Within r2SCAN meta-GGA, Fe4AsP3Se4 (P1, #1) is found to have an average volume per atom of 15 Å³/atom.